compound & symmetry & functional & effective mass of electrons [m0] \\
\hline
Te$_6$Tl$_2$UY$_2$ & C2/m, monoclinic & r2SCAN+rVV10 & 4.60 \\
Br$_6$InPbTm & P$\bar{3}$1c, trigonal & r2SCAN+rVV10 & 1.10 \\
AlBiCdTe & R3m, rhombohedral & HSE06 + SOC & 0.02 \\
F$_6$Fr$_3$Ir & C2/m, monoclinic & DFT (r2SCAN) & 0.40 \\
NH4NaS & R-3m & r2SCAN+rVV10 & 0.37 \\
FrNiTiOF5 & Imma & r2SCAN+U & 2.00 \\
CaCoOS & P6$_3$mc, hexagonal & DFT (r2SCAN) & 4.50 \\
C$_{12}$H$_8$MnN$_2$Se$_3$Sn & P$\bar{1}$, triclinic & r2SCAN+rVV10 & 10.00 \\